Computed values

According to DFT-r2SCAN, the (110) surface of Tc4FeAl5 (Pmmm, orthorhombic) has a work function of 4.4 eV.

According to DFT-r2SCAN, the (201) surface of Sc4GeTe3 (Cmmm, orthorhombic) has a work function of 3.5 eV.

According to DFT-r2SCAN, the (101) surface of YNi4Ge2 (Pnma) (no spin) has a work function of 4.1 eV.

At the DFT-r2SCAN level, the (10-10) surface of Ru2B3 (P63/mmc) shows a work function of 5.0 eV.

According to DFT-PBEsol, the (111) surface of MnP-type NiSi (Pnma) (no spin) has a work function of 4.8 eV. As measured, NiSi (Pnma) has a work function of 4.7 eV.

At the r2SCAN+rVV10 level, the (210) surface of SbTe3 (P4/mmm, tetragonal) shows a work function of 4.7 eV.

At the DFT-r2SCAN level, the (031) surface of CaAu2 (Imma, orthorhombic) shows a work function of 3.2 eV.

According to DFT-r2SCAN, the (12-38) surface of Sc4ZnAl3 (R-3m, rhombohedral) has a work function of 3.6 eV.

At the DFT-r2SCAN level, the (311) surface of Sc2RuIr (Fm-3m, cubic) shows a work function of 3.5 eV.

At the r2SCAN+rVV10 level, the (010) surface of InSb-IV (Cmcm) shows a work function of 4.4 eV. Experiment gives InSb (zincblende, F-43m) a work function of 4.8 eV (300 K).

At the DFT-r2SCAN level, the (01-18) surface of Sc3MgRh4 (R-3m, rhombohedral) shows a work function of 4.0 eV.

At the DFT-r2SCAN level, the (112) surface of Ti3VMo (P21/m) shows a work function of 4.3 eV.

At the r2SCAN+rVV10 level, the (103) surface of In3SbTe2 (Immm, orthorhombic) shows a work function of 4.3 eV.

According to DFT-r2SCAN, the (010) surface of RhGeS (P21/c, monoclinic) has a work function of 4.8 eV.

According to DFT-r2SCAN, the (321) surface of Zr5Al3 (I4/mcm, tetragonal) has a work function of 3.9 eV. When Zr5Al3 (phase not stated) is measured, the work function is 3 eV (1550 K, approximate).

At the DFT-r2SCAN level, the (20-1) surface of Ba3Ge2N2 (P21/m, monoclinic) shows a work function of 2.5 eV.

At the DFT-r2SCAN level, the (20-1) surface of Mg3NiSi3 (C2/m, monoclinic) (spin polarization neglected) shows a work function of 3.3 eV.

At the DFT-r2SCAN level, the (3-1-21) surface of Hf6CN2 (P-31m) shows a work function of 3.5 eV.

At the DFT-r2SCAN level, the (012) surface of YMoN2 (Pnma, orthorhombic) shows a work function of 3.7 eV.

According to r2SCAN+rVV10, the (011) surface of NaIn2Ga (Pnma) has a work function of 3.2 eV.

According to DFT-r2SCAN, the (001) surface of Sc3Se2S2 (C2/m, monoclinic) has a work function of 4.3 eV.

According to DFT-r2SCAN, the (112) surface of Fe3Ir8 (C2/m, monoclinic) has a work function of 5.0 eV.

At the DFT-r2SCAN level, the (010) surface of Ni5Os2 (C2/c, monoclinic) (spin polarization neglected) shows a work function of 5.2 eV.

At the DFT-r2SCAN level, the (011) surface of Ba2CaSn2N2 (P21/m, monoclinic) shows a work function of 2.9 eV.

According to DFT-r2SCAN, the (212) surface of ScZnAl2 (P4/mmm, tetragonal) has a work function of 4.0 eV.

According to DFT-r2SCAN, the (010) surface of Cu7S4 (Pnma) has a work function of 5.4 eV.

According to DFT-r2SCAN, the (221) surface of Ti6TlBi (Pm-3, cubic) has a work function of 3.7 eV.

According to DFT-r2SCAN, the (10-11) surface of KBa2Nb3O9 (P-3m1, trigonal) has a work function of 3.1 eV.

At the DFT-r2SCAN level, the (12-32) surface of Ta2MnAl3 (R-3m) shows a work function of 4.2 eV.

At the DFT-r2SCAN level, the (111) surface of Hf2Zr2O (P4/mmm, tetragonal) shows a work function of 4.2 eV.

At the DFT-r2SCAN level, the (10-10) surface of Li3MgGa2 (P63/mmc) shows a work function of 3.1 eV.

According to DFT-r2SCAN, the (210) surface of CePtZn (Pnma, orthorhombic) has a work function of 3.2 eV.